Computed values

At the HSE06 level, S on O's site in monoclinic HfO2 (space group P21/c) (charge +3, spin 1/2, on the O site with 3 Hf at a mean 2.08 Å, about C1 symmetry, nucleus: O with 1 S at 1.98 Å and 3 Hf at 2.12 to 2.20 Å, 1.98 Å from the atom with the most spin) (remark: this charge is never the stable one) shows a spin-up minus spin-down p occupation in the atom's PAW sphere of 0.117 electrons.
At the HSE06 level, a pair made of silicon-site zirconium and the oxygen self-interstitial in alpha-quartz silica (space group P3$_2$21) (charge +2, spin 1, about C1 symmetry, nucleus: O with 1 Si at 1.62 Å and 1 Zr at 1.94 Å, 2.62 Å from the atom with the most spin) shows a spin-up minus spin-down p occupation in the atom's PAW sphere of 0.021 electrons.